With HSE06 (partly with r2SCAN force constants) + T-matrix and Boltzmann transport, we obtain for a vacancy on Ga's site in β-Ga2O3 (C2/m) (tetrahedral Ga site, charge -3, no free-carrier scattering, 1e20 defects/cm³, axes b < c < a) (remark: the same calculation in r2SCAN missed its lab check on dopants that give free carriers; the defect's scattering is probably a little low; the change in the bonds probably reaches beyond the atoms calculated; a lower structure may have been missed; this charge state may not be the stable one) a lattice thermal conductivity along the a axis at 300 K of 9.50 W/m-K, a b-axis lattice thermal conductivity κ_lat at 300 K of 14.0 W/m-K and a lattice thermal conductivity κL along c* at 300 K of 12.2 W/m-K.
Calculations on bcc W(110) roughened by 0.5 monolayer of its own atoms on random lattice sites (mean of 2 samples, 114 Å² surface cell) with LAK + Boltzmann transport (remark: the same calculation in r2SCAN missed its lab check) yield a 1 − p, with p the Fuchs specularity parameter (0 for specular reflection) of 0.651, a surface-scattering contribution to the resistivity–thickness product per surface, thick-film limit, averaged over current directions of 10.63 μΩ cm nm, a (ρ_film − ρ0)·t/2 for a thick film with two identical surfaces, j ∥ [001] of 14.47 μΩ cm nm and a (ρ_film − ρ0)·t/2 for a thick film with two identical surfaces, j ∥ [1-10] of 6.76 μΩ cm nm.